First-principles data

At the DFT-PBEsol level, an isolated Co atom adsorbed at the B-type ledge of Ru(0001) (triangular microfacet geometry) (remark: the same calculation in r2SCAN+rVV10 missed its lab check on metal adatoms) shows an E_ads(step foot) relative to the gas-phase atom (negative = exothermic) of -5.307 eV.
At the RPBE level, an isolated Bi atom adsorbed at the B-type ledge of Au(111) (triangular microfacet geometry) (remark: the same calculation in r2SCAN+rVV10 missed its lab check on metal adatoms) shows an E_ads(step foot) relative to the gas-phase atom (negative = exothermic) of -2.672 eV.